{"formula": "α-cristobalite SiO₂(101) with 4.9 Q³ silanols/nm²", "case": "Cl atom (bonded to Ga; accepting 2 H bonds from O) of intact adsorbed GaMe2Cl, coverage 0.61 per nm²", "xc": "r²SCAN ΔSCF on r²SCAN+rVV10 geometries", "remark": "its lab check passed, but had no case like this", "Cl 2p3/2 BE (vs. E_vac of the adsorbate-free surface, one-point calibration to experiment) [eV]": 204.29}
{"formula": "initially bare monoclinic HfO2(-111), after adding 10.7 HCl per nm²", "case": "one impact of a neutral 25 eV Ar atom, incident along the normal, on a line that passes 1.65 Å from Cl 1.4 Å below the top and 0.67 Å from H 4.0 Å below the top, slab at 0 K", "xc": "r²SCAN molecular dynamics", "remark": "the total energy wasn't well conserved; one trajectory, not a mean", "end-of-run kinetic energy of the non-escaping atoms at t = 630 fs [eV]": 4.12, "final ΔE_pot (t = 630 fs) [eV]": 6.59, "energy dissipated by the damping representing the surrounding solid by the end of the 630 fs run [eV]": 12.87}